Crystal; System; Method; Remark; Core-level Zn 2p3/2 binding-energy shift (relative to the substrate's own line) [eV]
hydroxyl-terminated wurtzite ZnO(0001) with bridging OH at a surface density of 5.6 nm⁻²; "surface Zn atom (bonded to 3 O, and to S of the adsorbate; 1.4 Å below the adsorbate-free surface's top heavy atom) beside intact adsorbed H2S, coverage 0.92 per nm²"; HSE06 ΔSCF on r²SCAN+rVV10 geometries; "its lab check passed, but had no case like this; the slab has an unscreened polarization field; the slab's own field lowers the top's lines by roughly 0.2 eV against the substrate's; at best metastable, as a reacted form is lower; a bond of the surface opens"; 0.50